Formula & Case & Theory & Remark & Result \\
\hline
bare Mo(110) & reaction MoOF4 → MoOF4* (between the inhibitors) at a full inhibitor layer of butanethiol (bound by BuSH → C4H9S* + ½ H2; 5.9 per nm²), less one molecule per cell,, 1.54 nm² cell & optB88-vdW//r²SCAN+rVV10 & not checked against measurements; other bonds change too; the inhibitors move aside, over an unknown barrier & energy change of reaction from isolated reactants to adsorbed products -3.01 eV \\
the reaction Ru(C6H6)(tmm)* + O* → Ru(tmm)* + cyclo[CH(O)CHCHCHCHCH]* on Ru(0001) & tmm: trimethylenemethane & r²SCAN+rVV10//rev-vdW-DF2 & this method puts whole depositions too far uphill & reaction energy at infinite separation of the adsorbed species -1.67 eV \\
OH-terminated α-cristobalite SiO2(101), 4.9 single SiOH/nm² & reaction O-H* + SiMe3(NC4H8) → O-SiMe3* + pyrrolidine (first ligand exchange), in-plane supercell area 1.63 nm² & HSE06-D3(BJ)//r²SCAN+rVV10 & not checked against measurements; the by-product is still bonded & energy of the adsorbed products relative to the separated reactants, before desorption -0.61 eV \\
dissociation of adsorbed Ir(CH2CHCHCH2) into adsorbed Ir(CH2CHCCH2) and H on Ir(211) & - & optB88-vdW//rev-vdW-DF2 & this method puts whole depositions too far uphill & reaction energy at infinite separation of the adsorbed species 0.20 eV \\